Task: estimate the r2SCAN+D3(BJ) result for trigonal Zr2TiSn2Se10 (P3m1, trigonal).
Answer: theoretical direct band gap 0.504 eV

Q: What does M06-2X give for RbClF (I4/mmm)?
A: The theoretical direct band gap is 7.967 eV.

Task: estimate the r2SCANh result for triclinic C10H8Br2Cl2N2Pt (P-1, triclinic) (at 2 GPa).
Answer: theoretical direct band gap 2.865 eV

Q: What does PBEsol+U give for tetragonal USnO4 (I41/amd, tetragonal)?
A: The theoretical direct band gap is 1.126 eV.

Q: What does HSE06 hybrid DFT give for rhombohedral MgCdSSe (R3m, rhombohedral) (-0.75% axial strain in the [0001] direction)?
A: The theoretical direct band gap is 2.218 eV, the E(ε) − E(0) is 0.311 meV/atom and the uniaxial tensile stress (negative in compression) is -0.513 GPa.

Q: What does HSE06 hybrid DFT give for orthorhombic HfTi2GeO8 (Cmmm, orthorhombic) (cell parameters taken from HfSn2GeO8)?
A: The theoretical direct band gap is 3.230 eV.

Task: estimate the DFT (PBEsol) result for cubic BiF3 (Fm-3m, cubic).
Answer: theoretical direct band gap 4.206 eV

Q: What does DFT-LDA give for trigonal ZnO (P3m1, trigonal) (under biaxial strain of +3.6% in the (0001) plane)?
A: The theoretical direct band gap is 0.664 eV.
In experiments on unstrained ZnO (wurtzite, P63mc), the band gap is 3.2 eV.

Q: What does PBEsol0 give for tetragonal Be8CoIrAl2 (P-4m2, tetragonal) (remark: doubtful: the k-points may have missed a band edge, or a crossing of bands)?
A: The theoretical direct band gap is 1.644 eV.

Q: What does HSE06+D3 give for rhombohedral ordered Hf0.75Zr0.25S2 (R-3m, rhombohedral) (+1.2% axial strain in the [1-100] direction)?
A: The theoretical direct band gap is 1.818 eV, the hole effective mass (harmonic mean over directions) is 0.382 m₀, the E(ε) − E(0) is 1.314 meV/atom and the uniaxial tensile stress (negative in compression) is 1.590 GPa.

Q: What does HSE12s give for rhombohedral Y2Al3BN6 (R3, rhombohedral)?
A: The theoretical direct band gap is 3.962 eV.

Q: What does HSE06+D3(BJ) give for monoclinic Te4As3PS2 (Cm, monoclinic)?
A: The theoretical direct band gap is 0.786 eV.

Task: estimate the DFT (PBEsol) result for monoclinic Cu2HgTiSeTe3 (Cm, monoclinic) (remark: doubtful: the gap is so narrow that the bands may be crossed or inverted).
Answer: theoretical direct band gap 0.260 eV

Q: What does DFT (PBEsol) give for AsSe2 (C2/m)?
A: The theoretical direct band gap is 0.954 eV.

Task: estimate the GW (G₀W₀@r2SCAN) result for cubic K3AlF6 (under biaxial strain of -1% in the (001) plane).
Answer: theoretical direct band gap 10.66 eV

Q: What does DFT-LDA give for tetragonal PdN2F14 (I4/m, tetragonal) (under biaxial strain of +1.5% in the (001) plane)?
A: The theoretical direct band gap is 2.233 eV.